Computed values

Crystal & Space group & Case & Theory & Remark & Result \\
\hline
rhombohedral TaNb₂N₃ & #155 & B_{N} defect, -1% (0001) epitaxial strain, dopant fraction 1/12 & DFT-PBEsol & doubtful & ΔE_sub 3.34 eV \\
CaAl2Si2-type BaCd2As2 & P-3m1 & (10-11) surface, 13.9 Å film & r2SCAN+D3(BJ)-ATM & - & surface formation energy 0.85 J/m^2 \\
Y3Au2 & - & (100) film, about 8 Å thick, with Ag for the outermost Au & DFT-PBE & - & electron work function 3.46 eV \\
trigonal ordered Mg₀.₂₅Zn₀.₇₅O & #156 & V_{O}× defect (site 2 of 4), 32-atom supercell, elemental reference states & MACE-MPA-0 (machine-learned potential) & - & energy of formation 5.93 eV \\